DFT results

Compound & Space group & Case & Theory & E_vac − E_VBM [eV] \\
\hline
monoclinic InCuSrS₃(010) surface & P2₁/m, No. 11 & 7.8 Å film & r2SCAN+D3(BJ)-ATM & 5.04 \\